Simulation summary

inverse perovskite Ba3PbO in Pm-3m, (211) surface by GGA-PBE -> surface energy per unit area 0.46 J/m^2